First-principles data

With r2SCAN+rVV10, we obtain for triclinic Ge<sub>8</sub>Se<sub>7</sub>S (space group P-1) a r2SCAN phonon thermal conductivity in the a direction at 300 K from Boltzmann transport theory of 5.72 W m⁻¹ K⁻¹, a lattice contribution to the thermal conductivity along b at 300 K (Boltzmann transport, r2SCAN meta-GGA) of 5.67 W m⁻¹ K⁻¹, a κ<sub>ph</sub> ∥ c (300 K, BTE, r2SCAN) of 2.01 W m⁻¹ K⁻¹, a r2SCAN BTE mean free path Λ<sub>50</sub> at 50% thermal conductivity accumulation at 300 K of 35.7 nm, a Tr(κ<sub>L</sub>)/3 of the isotopically pure material at 300 K (BTE, r2SCAN functional) of 3.86 W m⁻¹ K⁻¹ and a Γ<sub>4ph</sub>/Γ<sub>total</sub> of heat-carrying phonons at 300 K (r2SCAN, BTE) of 9.0 %. With r2SCAN meta-GGA, we obtain for tetragonal KMo<sub>4</sub>O<sub>6</sub>(210) (space group P4/mbm) a surface formation energy of 1.1 J m-2. With r2SCAN+rVV10, we obtain for Y3Au3Sb4 (space group I-43d) a volumetric mass density of 9.31 g/cm^3, a decomposition energy (negative if stable) of -52 meV atom⁻¹ and a cohesive energy E<sub>c</sub> of 4.50 eV/atom. When Y3Au3Sb4 (I-43d) is measured, the density is 9.35 g/cm³ (directly measured density). With r2SCAN, with independent particles, we obtain for half-Heusler ScPtBi an extinction coefficient κ of the film at a wavelength of 365 nm of 2.33 and a n (film, λ = 365 nm) of 2.94.